Simulation summary

## BaScMgPt<sub>2</sub> (space group I-4m2)
DFT (r2SCAN) results
states at Fermi level with spin-orbit coupling: 0.46 per eV per atom

## Zr<sub>2</sub>AuZn (space group P4/mmm)
DFT (r2SCAN) results
resistivity times mean free path along worst axis: 12.6 ×10⁻¹⁶ Ω m²

## ZrTi<sub>2</sub>Pt<sub>9</sub> (space group P4/mmm)
DFT (r2SCAN) results
permittivity at 633 nm (ε1): 24
permittivity at 633 nm (ε2): 41

## Mn2AsP (space group Pmmn)
DFT (r2SCAN) results
field gradient Vzz (Mn): -2.48 ×10²¹ V/m²
field gradient's asymmetry (Mn): 0.43
quadrupole coupling size (Mn): 19.8 MHz
highest NQR line (Mn): 5.75 MHz
field gradient Vzz (As): -1.99 ×10²¹ V/m²
field gradient's asymmetry (As): 0.37

## CsTlBr4 (space group P212121)
r2SCAN+rVV10 results
bulk modulus: 12 GPa

## Pd<sub>5</sub>AuAl<sub>3</sub> (space group P6<sub>3</sub>/mcm)
DFT (r2SCAN) results
states at Fermi level with spin-orbit coupling: 0.32 per eV per atom

## CaEuO(BO<sub>3</sub>) (space group Pnma)
DFT (r2SCAN) results
volume: 13 Å³/atom

## Y<sub>2</sub>Fe<sub>3</sub>Ir (space group P6<sub>3</sub>/mmc)
DFT (r2SCAN) results
colour CIELAB (L*): 77
colour CIELAB (a*): 4
colour CIELAB (b*): 0.00
colour CIELAB (C*): 4

## TaMn2Al5 (space group I4/mmm)
DFT (r2SCAN) results
field gradient Vzz (Ta): -7.47 ×10²¹ V/m²
field gradient's asymmetry (Ta): 0.00
quadrupole coupling size (Ta): 572 MHz
highest NQR line (Ta): 123 MHz
field gradient Vzz (Mn): 4.35 ×10²¹ V/m²
field gradient's asymmetry (Mn): 0.00

## TiCuB (space group Cmcm)
DFT (r2SCAN) results
volume: 11 Å³/atom

## Ag2In2TeS3 (space group C2)
r2SCAN+rVV10 results
mean Bader charge (Ag): 0.37 e
mean Bader charge (In): 1.21 e
mean Bader charge (Te): -0.49 e
mean Bader charge (S): -0.89 e

## HfTiSbP (space group P-3m1)
DFT (r2SCAN) results
reflectance (450 nm): 46 %
reflectance (550 nm): 45 %
reflectance (633 nm): 47 %
reflectance (650 nm): 47 %

## Cs<sub>3</sub>GdV<sub>2</sub>O<sub>8</sub> (space group P-3m1)
DFT (r2SCAN) results
mean Bader basin volume (Cs): 34.1 Å³
mean Bader basin volume (Gd): 14.8 Å³
mean Bader basin volume (V): 7.4 Å³
mean Bader basin volume (O): 17.5 Å³

## K<sub>3</sub>Bi<sub>2</sub>InS<sub>6</sub> (space group C2/m)
r2SCAN+rVV10 results
electron mass (along a): 0.24 m_e
electron mass (along b): 0.24 m_e
electron mass (normal to the ab plane): 9.5 m_e

## SrCoGa<sub>6</sub> (space group P4/mmm)
DFT (r2SCAN) results
mean interband ε2 from 800 to 2500 nm: 39

## La2MgGa4Al3 (space group P-4m2)
DFT (r2SCAN) results
volume: 21 Å³/atom